Computed values

- Dy₃CrO₆ [R-3]: r²SCAN, with HSE06's ε∞ ε(0) 11.7
- Nd₃FeO₆ [Cmc2₁]: r²SCAN, with HSE06's ε∞ ε(0) 14.3
- SrCu₂O₂ [I4₁/amd]: DFT-r2SCAN ε(0) 13.6